At the HSE06 on r2SCAN geometries level, an In atom (bonded to 5 O; 2.60 Å from the defect) at an O vacancy holding two H (charge +2; as one H on metal and a hydroxyl; the missing O was bonded to 4 In; nearest metals In at 2.0 Å, In at 2.3 Å, In at 2.4 Å, In at 2.9 Å and In at 4.0 Å) in amorphous In<sub>2</sub>O<sub>3</sub> (remark: such values missed their lab check, which had only other elements; a learned potential made the glass) shows a ¹¹⁵In nuclear quadrupole coupling constant (C_Q) of -168 MHz. According to r2SCAN+rVV10 on rev-vdW-DF2 geometries, an ordered monolayer of the carboxylic acid C13H23F3O2 (R-COOH → RCOO* + ½ H2, R = 12,12,12-trifluorododecyl) on bare Cu(100) (4.51 molecules per nm², 2 per cell) (remark: this kind of calculation missed its lab check; such changes were mostly too negative) has a ΔWF upon coating of 0.55 eV. According to r2SCAN with semicore states, a Ga atom (bonded to 4 O at 1.85 to 1.87 Å) in amorphous InGaZnO_x (In/Ga/Zn molar ratio 1/3/2) (pristine structure from quench run 8) (remark: such values missed their lab check; a learned potential made the glass) has a ⁷¹Ga quadrupolar coupling constant C_Q of -11.7 MHz. At the r2SCAN ΔSCF on r2SCAN+rVV10 geometries level, an F atom (bonded to Ta; accepting an H bond from O; one of 3 alike) of intact adsorbed TaF5 on hydroxylated monoclinic HfO2(-111), with 2.3 terminal OH and 2.3 bridging OH per nm² (coverage 0.76 per nm²) (remark: not checked against measurements; partly dissociated, with a bond stretched by over 18%; a bond of the surface opens) shows a F 1s chemical shift referenced to gas-phase TaF<sub>5</sub>, mean of 5 F bonded to Ta of -2.99 eV, a F 1s initial-state CLS relative to the F bonded to Ta in the free TaF<sub>5</sub> molecule, mean of 5 such atoms of -1.61 eV and a fluorine 1s shift, final-state (screening) part, relative to F bonded to Ta in gaseous TaF<sub>5</sub>, averaged over 5 such atoms of -1.38 eV. According to HISS, N substituting for O near the a-HfO<sub>2</sub>/a-InGa<sub>3</sub>Zn<sub>2</sub>O<sub>8</sub> interface (at a depth of 2.3 Å in amorphous InGa<sub>3</sub>Zn<sub>2</sub>O<sub>8</sub> from interface 1, with 2 Ga and 1 In nearest neighbors) (remark: one site in one model; shallow levels aren't counted; includes a wider rearrangement of the stack; a more oxidized form may be more stable; its depth differs with its charge) has a preferred charge state for a Fermi level at the valence band top of amorphous InGa<sub>3</sub>Zn<sub>2</sub>O<sub>8</sub> of 5 e and a most stable charge state when E<sub>F</sub> lies at the CBM of a-InGa<sub>3</sub>Zn<sub>2</sub>O<sub>8</sub> of -1 e. At the RPBE level, diffusion of tungsten atoms through the body-centred cubic molybdenum lattice (remark: the same calculation in r2SCAN missed its lab check) shows a migration energy of the W–vacancy pair on Mo sites of 1.45 eV. According to DFT (r2SCAN), Sc on Ti's site in Ti (P63/mmc) has a Sc magnetic moment of 0 μ_B and a shortest scandium-titanium distance of 2.93 Å. According to PBEsol on HSE06 geometries, a vacancy–silicon defect pair (Va<sub>O</sub>–Si<sub>Ge</sub>) in rutile GeO<sub>2</sub> (P4<sub>2</sub>/mnm) (charge +1, spin 1/2, about C2v symmetry, nucleus: Ge with 6 O at 1.87 to 1.91 Å, 3.42 Å from the atom with the most spin, mean of 4 alike) (remark: this charge is never the stable one) has a ⁷³Ge quadrupolar coupling constant of 15.9 MHz and a local spin population from Voronoi analysis of 0.005 electrons.